DFT results

compound; space group; case; functional; remark; result
SnGa4O8; C2/m; iron interstitial (Fe_i); r2SCAN, against HSE06's band edges; -; distance of the deepest charge transition level from the closer band edge 1.22 eV
CdAg2SiSe3S; Cm; hydrogen interstitial (H_i); r2SCAN+rVV10, against HSE06's band edges; -; "distance of the deepest charge transition level from the closer band edge 0.48 eV; donor ionization energy ΔE_D from the conduction band edge 0.48 eV; energy of the defect's acceptor level (E_VBM = 0) 1.04 eV; formation energy of H_i⁺ at the VBM 0.74 eV"
Mg4Se3S; R3m; gallium interstitial (Ga_i); r2SCAN+rVV10, against HSE06's band edges; -; distance of the deepest charge transition level from the closer band edge 1.05 eV
TaNbO5; Pnma; interstitial Mg; r2SCAN, against HSE06's band edges; -; distance of the deepest charge transition level from the closer band edge 0.47 eV
3R-molybdenum diselenide; R3m; hafnium replacing molybdenum (HfMo); r2SCAN+rVV10, against HSE06's band edges; -; distance of the deepest charge transition level from the closer band edge 0.68 eV
2H-tungsten disulfide; P63/mmc; tantalum replacing tungsten (TaW); a hydrogen-like model (on r2SCAN+rVV10's band mass); a hydrogen-like estimate; "distance of the deepest charge transition level from the closer band edge 0.09 eV; dopant acceptor level above the VBM 0.09 eV"
Sc2Se3; Fddd; interstitial Fe; r2SCAN, against HSE06's band edges; -; distance of the deepest charge transition level from the closer band edge 0.45 eV
zinc tantalate; Pbcn; native zinc interstitial (Zn_i); r2SCAN, against HSE06's band edges; -; distance of the deepest charge transition level from the closer band edge 0.37 eV